DFT results

Within HSE06, the magnesium lanthanum silver silicide MgLaAgSi2 (space group I-4m2) is found to have a formation energy from the elements of -0.51 eV/atom.
ordered Mg0.5Cd0.5S0.5Te0.5 (space group R3m) was studied in revTPSS, where its formation energy from the elements equals -0.80 eV/atom.
Within HSE06, C1 Ge1 Pb2 (space group P3m1) is found to have a formation energy from the elements of 1.09 eV/atom.
Within PET-OMat-S (machine-learned potential), K1 Sb1 Te2 (space group R3m) is found to have a formation energy from the elements of -0.52 eV/atom.